DLPNO-CCSD(T)/CBS//B3LYP-D4 plus ωB97M-V/SMD solvation with no outer waters predicts that ligand substitution in aqueous medium ([Ti(OH)4(H2O)2] + C4H7NO4 ⇄ [Ti(C4H6NO4)(OH)3(H2O)] + 2 H2O) (ligand, in any protonation state: L-aspartate) (remark: not checked against measurements, and ωB97M-V/SMD's mean absolute error on binding constants is 8.1 log units) has a decadic logarithm of K_eq at 25 °C of 7.9.